{"compound": "Sn2SiGeSe8", "system": "sheet", "method": "HSE06 hybrid DFT", "ionisation energy [eV]": 6.3}
{"compound": "arsenic triselenide (As2Se3)", "system": "isolated sheet", "method": "PBE+D3", "ionisation energy [eV]": 5.3}
{"compound": "GeBiSbTe4", "system": "sheet, -1% uniaxial strain in its plane, at right angles to a shortest lattice vector", "method": "HSE06 hybrid DFT", "remark": "doubtful", "ionisation energy [eV]": 5.4}
{"compound": "WSeTe", "system": "sheet, +4.5% biaxial strain in its plane", "method": "HSE06 hybrid DFT", "remark": "doubtful", "ionisation energy [eV]": 4.9}
{"compound": "HfSSe", "system": "isolated sheet, in the PtSSe lattice", "method": "DFT (PBE)", "ionisation energy [eV]": 5.6}
{"compound": "GaGeSbTe4", "system": "isolated sheet", "method": "DFT-LDA", "remark": "doubtful", "ionisation energy [eV]": 5.2}
{"compound": "germanium monoxide (GeO)", "system": "isolated sheet", "method": "HSE06@PBE", "ionisation energy [eV]": 6.4}
{"compound": "HfS3Se3W2", "system": "isolated sheet, biaxial strain ε∥ = +1.5%", "method": "DFT (PBE)", "remark": "doubtful", "ionisation energy [eV]": 5.7}
{"compound": "Ga2SSe", "system": "isolated sheet", "method": "DFT-LDA", "remark": "doubtful", "ionisation energy [eV]": 6.4}
{"compound": "S3SeW2", "system": "isolated sheet, biaxial strain ε∥ = +2%", "method": "DFT-LDA", "remark": "doubtful", "ionisation energy [eV]": 5.6}
{"compound": "Bi2STe2", "system": "isolated sheet, biaxial strain ε∥ = +2%", "method": "PBE+D4", "ionisation energy [eV]": 5.6}
{"compound": "BiS3Sb", "system": "isolated sheet, in the BiSbSe3 lattice", "method": "r2SCAN+SOC", "remark": "doubtful", "ionisation energy [eV]": 6.3}
{"compound": "Bi2SSeTe", "system": "isolated sheet", "method": "DFT (PBEsol)", "remark": "doubtful", "ionisation energy [eV]": 6.2}
{"compound": "Mo2SSe3", "system": "isolated sheet, uniaxial strain εxx = +1.6%, x ∥ shortest lattice vector", "method": "r2SCAN meta-GGA", "remark": "doubtful", "ionisation energy [eV]": 5.5}
{"compound": "BiScSnTe4", "system": "isolated sheet", "method": "DFT (PBE)", "remark": "doubtful", "ionisation energy [eV]": 4.5}
{"compound": "ClCuTe2", "system": "isolated sheet", "method": "PBE+D3(BJ)", "ionisation energy [eV]": 5.0}